compound & system & functional & remark & mean polar displacement of Mg along a [Å] & mean polar displacement of Mg along b [Å] & mean polar displacement of Mg along c [Å] & ionic polarization from formal charges [μC/cm²] \\
\hline
rs-MgO (16-f.u. supercell, 2 Mg replaced with Be) & (111) epilayer with +1% biaxial strain, single SQS realization, P1 symmetry, pseudocubic lattice constants a ≤ b ≤ c & DFT (PBEsol) & not checked against measurements; includes local shifts around the defects & 0.028 & 0.028 & 0.014 & 20.0 \\